Sb3AsTe3 (R-3m) was studied in r2SCAN+rVV10, where its partial DOS of Sb 5s states at E_F per eV and Sb atom equals 0.002, its partial DOS of Sb 5p states at E_F per eV and Sb atom equals 0.065, its partial DOS of As 4s states at E_F per eV and As atom equals 0.011, its partial DOS of As 4p states at E_F per eV and As atom equals 0.014, its partial DOS of Te 5s states at E_F per eV and Te atom equals 0.006 and its partial DOS of Te 5p states at E_F per eV and Te atom equals 0.017.

Within DFT (r2SCAN), Pu5Ga3 (I4/mcm) is found to have a plasma frequency ω_p of 2.19 eV, a Fermi-surface rms average of v_F of 2.08 ×10⁵ m/s, a ρλ of 28.9 ×10⁻¹⁶ Ω m², an ω_p,min of 1.65 eV, a highest plasma frequency ω_p in any direction of 2.99 eV and a product of resistivity and electron mean free path along the most favourable axis of 18.2 ×10⁻¹⁶ Ω m².